First-principles data

Formula  Symmetry  Case  Theory  Result
tetragonal BaMg₂AgZn  I4mm, No. 107  Cd incorporated on the Ag sublattice, 1 in 9  HISS  density of electronic states g(E) within roughly 0.4 eV on either side of the Fermi level 0.568 states/eV per atom
ZrSnS₂Te₂  -  Br incorporated on the S sublattice (next to 2 Sn and 1 Zr) in a sheet, 1 in 12  HSE06  energy of substitution -0.58 eV
trigonal K₂BaMnV₂O₈  P-3m1, No. 164  neutral O-site vacancy (2-fold site), 28-atom cell  r2SCAN  calculated widest band gap in the vicinity of the Fermi level 0.842 eV; calculated highest occupied to lowest unoccupied eigenvalue gap 0.842 eV
orthorhombic Ca₃In₃Sn₂  Cmcm, No. 63  -  PET-OMat-S (machine-learned potential)  lowest ω_opt(Γ) (< 0 if imaginary) 25.61 1/cm